Computed values

ordered V2Ga0.5Al0.5N (P-6m2, No. 187), (10-11) surface plane, V termination above N by r²SCAN → E_vac − E_F 3.59 eV
Ru7Co (P-6m2, No. 187), (10-10) surface plane, 2 Ru termination above 2 Ru and 2 Ru by r²SCAN → E_vac − E_F 4.72 eV
C15 Rh2La (Fd-3m, No. 227), (110) surface plane, Rh termination above LaRh by r²SCAN → E_vac − E_F 3.78 eV
GaZr4Si (I422, No. 97), (110) surface plane, 2 Zr termination above Zr by r²SCAN → E_vac − E_F 3.27 eV
Ir3La2Sb4 (Pnma, No. 62), (101) surface plane, a half-occupied layer of Ir termination above Sb, La, La, Ir, 2 Sb, Sb, 2 Ir, Sb, Sb, 2 Ir, Sb, 2 Sb, Ir, La, La, La, Sb, LaSb, 2 Ir and Sb by r²SCAN → E_vac − E_F 4.08 eV
YLa2B10O19 (C2, No. 5), (110) surface plane, B termination above 3 O by r²SCAN → E_vac − E_F 3.07 eV
In2Bi2Se5 (P-3m1, No. 164), (0001) surface plane, Se termination above Bi by r2SCAN+rVV10 → E_vac − E_F 4.79 eV
B11 AgZr, (101) surface plane, a half-occupied layer of Zr termination above Ag by r²SCAN → E_vac − E_F 3.58 eV
SnP (I4mm), (001) surface, ending in P over Sn by r²SCAN → E_vac − E_F 4.45 eV
NbTi7N8 (Fm-3m, No. 225), (100) surface plane, Ti4N4 termination above Ti3NbN4 by r²SCAN → E_vac − E_F 2.85 eV
Zn5Au4Ir (P4/mmm, No. 123), (100) surface plane, 5 Zn termination above IrAu4 by r²SCAN → E_vac − E_F 3.64 eV
Mn5Si2 (P4_12_12, No. 92), (001) surface plane, Si (out of MnSi) termination above 2 Mn, MnSi, MnSi, 2 Mn, MnSi and 2 Mn by r²SCAN → E_vac − E_F 4.43 eV
PbYb2 (P6_3/mmc, No. 194), (0001) surface plane, Yb termination above YbPb by r²SCAN → E_vac − E_F 2.29 eV
Zn12Er (I4/mmm, No. 139), (101) surface plane, a half-occupied layer of Zn termination above ErZn4 by r²SCAN → E_vac − E_F 4.10 eV
InPdHo (P-62m, No. 189), (11-20) surface plane, 2 In termination above 3 Pd by r²SCAN → E_vac − E_F 3.97 eV
IrRu4Y2B4 (Fmmm, No. 69), (111) surface plane, Y termination above B by r²SCAN → E_vac − E_F 3.30 eV
CaGa2 (P63/mmc), (10-10) surface, ending in half a plane of Ca over Ga by r²SCAN → E_vac − E_F 3.08 eV
Al7Ag2Ca2Sr (R-3m, No. 166), (01-12) surface plane, AgAl2 termination above Ca by r²SCAN → E_vac − E_F 3.60 eV
chromium(III) nitride (P6_3/mmc, No. 194), (10-10) surface plane, N termination above 2 Cr by r²SCAN → E_vac − E_F 4.57 eV
NiSrGe2 (Cmcm, No. 63), (001) surface plane, NiSrGe2 termination above NiSrGe2 by r²SCAN → E_vac − E_F 3.65 eV
Fe3MnB4 (Pm, No. 6), (001) surface plane, Fe termination above B, B and Mn by r²SCAN → E_vac − E_F 3.71 eV
DyMn12 (I-4m2), (101) surface, ending in half a plane of Mn over DyMn2 by r²SCAN → E_vac − E_F 3.81 eV
Pd10Mg5Si16 (F-43m, No. 216), (100) surface plane, 2 Pd termination above 2 Mg by r²SCAN → E_vac − E_F 4.48 eV
Zn5RuSc6 (Cmmm, No. 65), (001) surface plane, 3 Zn termination above 3 Sc by r²SCAN → E_vac − E_F 4.18 eV
SnAu3Mg2La3 (Amm2, No. 38), (011) surface plane, a half-occupied layer of La termination above La and Au by r²SCAN → E_vac − E_F 2.72 eV
Y8Si3AsTe4 (R-3m, No. 166), (01-12) surface plane, 2 Y termination above Si2Te2 by r2SCAN+rVV10 → E_vac − E_F 3.71 eV
AuTe2F (Cm, No. 8), (100) surface plane, Te termination above Au by r2SCAN+rVV10 → E_vac − E_F 4.44 eV
Sn2Ru (I4/mcm, No. 140), (100) surface plane, Sn termination above Ru by r²SCAN → E_vac − E_F 4.38 eV
Ir3Se8 (R-3, No. 148), (11-20) surface plane, IrSe2 termination above Se by r²SCAN → E_vac − E_F 5.16 eV
SnAu4Sb3 (Pm-3m, No. 221), (100) surface plane, Au2SnSb termination above Au2Sb2 by r²SCAN → E_vac − E_F 4.51 eV
Tm4Ni2InGe4 (C2/m), (100) surface, ending in Ge over Tm by r²SCAN → E_vac − E_F 4.10 eV
Co5LaP3 (Cmcm, No. 63), (001) surface plane, Co termination above Co and P by r²SCAN → E_vac − E_F 3.88 eV